{"compound": "D022 VPt3", "system": "-1% uniaxial strain along [110]", "method": "MEAM (force field)", "energy relative to the unstrained cell [meV/atom]": 1.249, "uniaxial stress, positive in tension [GPa]": -2.692}
{"compound": "ordered Ta0.5Nb0.5O2", "space_group": "P2_1/c, no. 14", "system": "+3% uniaxial strain along [100], other dimensions held", "method": "SevenNet-0 (machine-learned potential)", "energy relative to the unstrained cell [meV/atom]": 9.427, "uniaxial stress, positive in tension [GPa]": 8.076}
{"compound": "ordered Mg0.75Zn0.25O", "space_group": "Cmmm, no. 65", "system": "-1.6% uniaxial strain along [010]", "method": "rigid-ion Morse (force field)", "energy relative to the unstrained cell [meV/atom]": 1.967, "uniaxial stress, positive in tension [GPa]": -4.314}
{"compound": "Hf2ZrTiO8", "space_group": "I-4", "system": "-2.4% biaxial strain in the (100) plane", "method": "CHGNet 0.3.0+D3(BJ) (machine-learned potential)", "energy relative to the unstrained cell [meV/atom]": 12.43, "mean in-plane stress, positive in tension [GPa]": -8.640}
{"compound": "ordered InP0.5As0.5", "space_group": "P-4m2, no. 115", "system": "+2% uniaxial strain along [100]", "method": "PBE+D3(BJ)", "energy relative to the unstrained cell [meV/atom]": 2.491, "uniaxial stress, positive in tension [GPa]": 1.453}
{"compound": "ordered Sn0.5Si0.5O2", "space_group": "I4_1md, no. 109", "system": "+1.2% biaxial strain in the (001) plane", "method": "rigid-ion Morse (force field)", "energy relative to the unstrained cell [meV/atom]": 3.550, "mean in-plane stress, positive in tension [GPa]": 4.457}
{"compound": "ZrS2 (zirconium disulfide)", "system": "isolated sheet, +4% uniaxial strain along a shortest lattice vector", "method": "DFT-PBE", "energy relative to the unstrained cell [meV/atom]": 12.84, "uniaxial stress, positive in tension [N/m]": 2.589}
{"compound": "Mg2Hg3Zn3S8", "space_group": "P3m1", "system": "+1% biaxial strain in the (0001) plane", "method": "DFT-PBE", "energy relative to the unstrained cell [meV/atom]": 1.245, "mean in-plane stress, positive in tension [GPa]": 0.931}
{"compound": "BN (boron nitride)", "space_group": "P-6m2, no. 187", "system": "+1% uniaxial strain along [11-20]", "method": "rev-vdW-DF2", "energy relative to the unstrained cell [meV/atom]": 2.238, "uniaxial stress, positive in tension [GPa]": 8.263}
{"compound": "LuGaO3", "space_group": "P6_3/mmc, no. 194", "system": "-0.5% biaxial strain in the (0001) plane", "method": "DFT (LDA)", "remark": "doubtful: it includes the strain energy of another functional's geometry", "energy relative to the unstrained cell [meV/atom]": -0.621}
{"compound": "CuCo2Ni", "space_group": "Pmm2, no. 25", "system": "+2.25% shear strain between [100] and [001]", "method": "MACE-MPA-0 (machine-learned potential)", "energy relative to the unstrained cell [meV/atom]": 1.358, "shear stress [GPa]": 1.739}
{"compound": "GaB2N3", "space_group": "Imm2", "system": "-0.8% biaxial strain in the (001) plane", "method": "DFT-PBEsol", "energy relative to the unstrained cell [meV/atom]": 1.851, "mean in-plane stress, positive in tension [GPa]": -4.780}